Calculated properties

[r²SCAN] Sn₃PdK (I4mm, #107): volume = 27.0 Å³ per atom
[r²SCAN] Ru5Si3 (Pbam): shear modulus = 122 GPa, E-modulus = 318 GPa
[r²SCAN] orthorhombic YLaO₃: shear modulus = 65 GPa, E-modulus = 170 GPa
[the study of adsorption in BEEF-vdW (on RPBE's structures)] Sn₂PbIn₃IrNi₅ (Pmm2, #25), (1 0 0) surface: BEEF-vdW ensemble uncertainty in the H adsorption energy = 0.10 eV, BEEF-vdW ensemble uncertainty in the S adsorption energy = 0.20 eV, BEEF-vdW ensemble uncertainty in the adsorption energy difference between H and S = 0.13 eV
[HSE] V₈In₇NiO₃₂ (C2/m, #12): formation energy = -2.07 eV per atom
[r²SCAN] Mn3Ge5Br16 (C2/m), (20-1) surface (remark: perhaps lowered by a distortion): specific surface energy = 0.05 J m-2
[r2SCAN+rVV10] TiFe₂Si (Fm-3m, #225): shear modulus = 175 GPa, E-modulus = 428 GPa
[r2SCAN+rVV10] NiCrTe2 (P21/c): magnetic moment = 0.00 Bohr magnetons per atom